DFT results

r2SCAN+rVV10 gives the etch step (*O)2SiF2 + HF(g) + MeOH(g) → (*O)SiF3 + *OH + CH3OH(g) (HF breaking the Si-O back bond, with MeOH as the proton's relay) on (0001) face of alpha-quartz SiO₂ bearing 9.7 geminal silanols per square nanometer (1.44 nm² supercell) an energy of the highest occupied state of the initial slab, referenced to vacuum of -8.17 eV, a lowest unoccupied level of the slab relative to the vacuum level before reaction of -1.95 eV, a highest occupied eigenvalue of the reacted slab, referenced to the vacuum level, with no gas-phase products present of -8.19 eV and an E_LUMO − E_vac of the slab (after the step, any gaseous product desorbed) of -1.94 eV.